revTPSS gives a Ga dopant on a Si site in HfSiC2 [R3m] (substitution level 1/7) (remark: doubtful: it includes the strain energy of another functional's geometry) a ΔE_sub of 1.59 eV.

GGA-PBEsol predicts that an Al dopant on a Ge site (site 3 of 3) in Ge3Si5 [P3m1] (substitution level 1/12) has a ΔE_sub of 0.60 eV.

rev-vdW-DF2 gives Cl substituting for Se (next to 3 Bi and 3 Sb) in SnBiSbSe4 [R3m] (1 in 16) a ΔE_sub of -0.18 eV.

PW91 predicts that a Sb dopant on a Te site (site 5 of 5) in Hg4ZnTe5 [Cm] (substitution level 1/15) (remark: doubtful: it includes the strain energy of another functional's geometry) has a ΔE_sub of 0.70 eV.

r²SCAN gives an Ag dopant on a Mg site (site 1 of 2) in magnesium sulphide [P63mc] (substitution level 1/16) a ΔE_sub of 4.18 eV.

r²SCAN+D3(BJ) predicts that a Mg dopant on a Sb site in rhombohedral antimony(III) telluride (substitution level 1/14) (remark: doubtful) has a ΔE_sub of -1.56 eV.

GGA-PBEsol gives Al substituting for In in InBP2 [R3m] (1 in 7) a ΔE_sub of -1.39 eV.

PET-OMAD-S (machine-learned potential) predicts that a Zn dopant on a Si site (4-fold site) in CoNiSi4 [R-3m] (substitution level 1/16) has a ΔE_sub of 0.56 eV.

DFT-LDA gives Cl substituting for Se in a sheet of Ti4S4TeSe3 (1 in 9) (remark: doubtful: it includes the strain energy of another functional's geometry) a ΔE_sub of -1.17 eV.

AM05 predicts that a Zn dopant on a Ni site in dinickel boride [I4/mcm] (substitution level 1/16) (remark: doubtful: it includes the strain energy of another functional's geometry) has a ΔE_sub of 0.59 eV.

SevenNet-0 (machine-learned potential) predicts that a N dopant on an O site in zirconium dioxide [Ccce] (-3.6% (110) epitaxial strain, dopant fraction 1/16) has a ΔE_sub of 4.93 eV.

PET-OMat-S (machine-learned potential) predicts that a Pb dopant on an In site in Y3InN4 [I4/mmm] (substitution level 1/4) has a ΔE_sub of 1.20 eV.

DFT-LDA gives a Br dopant on a Se site (3-fold site) in Chevrel-phase Mo6TlSe8 (substitution level 1/16) (remark: doubtful: it includes the strain energy of another functional's geometry) a ΔE_sub of -0.48 eV.

r²SCAN gives an I dopant on a Se site in manganese(II) selenide [C2/m] (+2% (11-20) epitaxial strain, dopant fraction 1/18) (remark: doubtful: it includes the strain energy of another functional's geometry) a ΔE_sub of 2.21 eV.

GGA-PBEsol gives a P dopant on a S site (4-fold site) in PbSbS2Br [C2/m] (substitution level 1/12) a ΔE_sub of 1.67 eV.

optB88-vdW gives a Sr dopant on a La site in 2H-lanthanum dibromide (substitution level 1/8) (remark: doubtful: it includes the strain energy of another functional's geometry) a ΔE_sub of -0.69 eV.

GGA-PBE gives a N dopant on a C site (site 1 of 6) in NbSiC2 [P3m1] (substitution level 1/18) a ΔE_sub of -1.16 eV.

GGA-PBE predicts that a Ni dopant on an Ir site in cubic Laves phase YIr2 (substitution level 1/16) (remark: doubtful: it includes the strain energy of another functional's geometry) has a ΔE_sub of 0.24 eV.

rev-vdW-DF2 predicts that Br substituting for Te in 2H-WTe2 [P63/mmc] (1 in 16) has a ΔE_sub of 0.13 eV.

PBE+D3(BJ) predicts that Sb substituting for Se in VSe2 [P-3m1] (under +1.5% of biaxial strain in the (0001) plane, 1 in 16) has a ΔE_sub of 1.08 eV.

PET-MAD-S 1.6 (machine-learned potential) predicts that a Cl dopant on a Te site in PtSeTe [P3m1] (substitution level 1/9) (remark: doubtful: it includes the strain energy of another functional's geometry) has a ΔE_sub of 0.33 eV.

GGA-PBE gives a Sb dopant on a Sn site in SiSn [Pmma] (substitution level 1/16) a ΔE_sub of 0.41 eV.

r²SCAN gives Zr substituting for Ti (next to 6 N) in Ti3CN2 [P-3m1] (1 in 12) a ΔE_sub of 0.34 eV.

GGA-PBE gives a Cd dopant on a Ga site in chalcopyrite silver gallium telluride (substitution level 1/8) (remark: doubtful: it includes the strain energy of another functional's geometry) a ΔE_sub of 0.40 eV.

rSCAN predicts that a P dopant on a C site in HfZr3CN3 [P3m1] (substitution level 1/4) (remark: doubtful: it includes the strain energy of another functional's geometry) has a ΔE_sub of 1.13 eV.

SevenNet-l3i5 (machine-learned potential) gives a Cd dopant on an Al site in LaYAlGaO6 [R3] (substitution level 1/4) a ΔE_sub of 7.04 eV.

vdW-DF-cx gives a Cr dopant on a W site in WMoSe4 [P-6m2] (substitution level 1/4) (remark: doubtful: it includes the strain energy of another functional's geometry) a ΔE_sub of 0.35 eV.

GGA-PBEsol predicts that a Cl dopant on an O site (site 3 of 4) in SrCaIr3O8 [R3m] (substitution level 1/16) has a ΔE_sub of 1.96 eV.

MACE-MPA-0 (machine-learned potential) predicts that a P dopant on a C site in Si3C [P3m1] (substitution level 1/9) has a ΔE_sub of -0.69 eV.

MACE-MPA-0 (machine-learned potential) gives a P dopant on a N site in δ′-dititanium nitride (substitution level 1/10) a ΔE_sub of 3.21 eV.

r²SCAN gives a Sb dopant on a S site (3-fold site) in Mo4AlS8 [I-4m2] (substitution level 1/16) (remark: doubtful: the cell's symmetry or starting geometry may have kept it from a lower structure) a ΔE_sub of 2.54 eV.

MACE-MPA-0 (machine-learned potential) predicts that Nb substituting for Hf (site 2 of 2) in Hf3ZrO8 [Pmm2] (1 in 6) has a ΔE_sub of 2.92 eV.